DFT results

Compound  Symmetry  Functional  Result
C6H22B10Ge2  P2/c  r2SCAN+rVV10  mean Bader basin volume V_Bader of Ge 15.3 Å3; mean Bader basin volume V_Bader of B 6.0 Å3; mean Bader basin volume V_Bader of C 12.6 Å3; mean Bader basin volume V_Bader of H 8.9 Å3
Y3ZnGa3Sn2  P-62m  DFT (r2SCAN)  mean Bader basin volume V_Bader of Y 17.0 Å3; mean Bader basin volume V_Bader of Zn 17.9 Å3; mean Bader basin volume V_Bader of Ga 22.0 Å3; mean Bader basin volume V_Bader of Sn 32.4 Å3
BaRhF6  R-3m  DFT (r2SCAN)  mean Bader basin volume V_Bader of Ba 22.9 Å3; mean Bader basin volume V_Bader of Rh 10.5 Å3; mean Bader basin volume V_Bader of F 13.8 Å3
AuCu3-type LuPd3  -  DFT (r2SCAN)  mean Bader basin volume V_Bader of Lu 12.8 Å3; mean Bader basin volume V_Bader of Pd 17.9 Å3
LiYbPb  P-6m2  DFT (r2SCAN)  mean Bader basin volume V_Bader of Li 4.0 Å3; mean Bader basin volume V_Bader of Yb 20.1 Å3; mean Bader basin volume V_Bader of Pb 50.0 Å3
C26H38Ge2N4  P-1  r2SCAN+rVV10  mean Bader basin volume V_Bader of N 12.8 Å3; mean Bader basin volume V_Bader of H 6.9 Å3; mean Bader basin volume V_Bader of Ge 26.7 Å3; mean Bader basin volume V_Bader of C 9.1 Å3
C18H13N3  P-1  r2SCAN+rVV10  mean Bader basin volume V_Bader of C 10.0 Å3; mean Bader basin volume V_Bader of H 6.6 Å3; mean Bader basin volume V_Bader of N 16.3 Å3
Cr3Ru  P4/mmm  DFT (r2SCAN)  mean Bader basin volume V_Bader of Cr 11.5 Å3; mean Bader basin volume V_Bader of Ru 17.2 Å3
A15 V3Au  -  DFT (r2SCAN)  mean Bader basin volume V_Bader of V 11.8 Å3; mean Bader basin volume V_Bader of Au 22.9 Å3
CaHfRh4Si4  P4/mmm  DFT (r2SCAN)  mean Bader basin volume V_Bader of Ca 12.5 Å3; mean Bader basin volume V_Bader of Hf 14.5 Å3; mean Bader basin volume V_Bader of Rh 18.8 Å3; mean Bader basin volume V_Bader of Si 13.9 Å3
IrZnIn4  I4/mcm  DFT (r2SCAN)  mean Bader basin volume V_Bader of Ir 22.9 Å3; mean Bader basin volume V_Bader of Zn 15.3 Å3; mean Bader basin volume V_Bader of In 21.6 Å3
Na2MnRuO6  P21/c  r2SCAN+U  mean Bader basin volume V_Bader of Na 7.3 Å3; mean Bader basin volume V_Bader of Mn 6.5 Å3; mean Bader basin volume V_Bader of Ru 9.2 Å3; mean Bader basin volume V_Bader of O 11.9 Å3
LaY2ScTe4  P2/m  r2SCAN+rVV10  mean Bader basin volume V_Bader of La 23.5 Å3; mean Bader basin volume V_Bader of Y 17.4 Å3; mean Bader basin volume V_Bader of Sc 13.8 Å3; mean Bader basin volume V_Bader of Te 40.6 Å3
MnRhPdAl  I-4m2  DFT (r2SCAN)  mean Bader basin volume V_Bader of Mn 10.4 Å3; mean Bader basin volume V_Bader of Rh 20.1 Å3; mean Bader basin volume V_Bader of Pd 18.9 Å3; mean Bader basin volume V_Bader of Al 6.6 Å3
Zr2Co3Ga4  Fmmm  DFT (r2SCAN)  mean Bader basin volume V_Bader of Zr 14.5 Å3; mean Bader basin volume V_Bader of Co 13.3 Å3; mean Bader basin volume V_Bader of Ga 16.1 Å3
WNiPt14  P4/mmm  DFT (r2SCAN)  mean Bader basin volume V_Bader of W 12.1 Å3; mean Bader basin volume V_Bader of Ni 9.9 Å3; mean Bader basin volume V_Bader of Pt 15.6 Å3